Calculated properties

Crystal & System & Functional & Remark & Tantalum 4f7/2 core-electron binding energy shift (ΔCEBE) from the same level in the substrate [eV] \\
\hline
distorted cubic TaN(100) without adsorbates & surface Ta atom (bonded to H and 5 N; 0.5 Å below the adsorbate-free surface's top heavy atom) beside reacted HCl (split into Cl (on Ta) and H (on Ta)), surface coverage 0.65 nm⁻² & RPBE ΔSCF on r2SCAN+rVV10 geometries & its lab check passed, but had no case like this; the thin slab distorts; the surface is metastable, as it has a lower form; the slab is probably too thin, so it may be 0.4 eV off; other products may be lower & -0.33 \\